DFT results

missing O atom with 2 Cl atoms added, near the boundary of amorphous SiO₂ on amorphous InGaZnO₄, distance from interface 1 into the amorphous InGaZnO₄: 0.8 Å by r²SCAN (remark: one site in one model; includes a wider rearrangement of the stack; not checked against measurements) → E_bind(2 Cl) referenced to free atoms, positive for binding, q = 0 for both initial and final states 6.27 eV